Calculations on N on B's site next to a vacancy of B in h-BN (P63/mmc) (at the measured lattice, charge -2, spin 1/2, about C1 symmetry, nucleus: B with 3 N at 1.42 to 1.52 Å, 2.55 Å from the atom with the most spin) with r2SCAN on HSE06 geometries (remark: in a test radical the isotropic part was over 25% off the all-electron value) yield an isotropic hyperfine parameter a for ¹¹B of 2.84 MHz and a dipolar hyperfine coupling T of ¹¹B (A∥ = a_iso + 2T) of -1.13 MHz.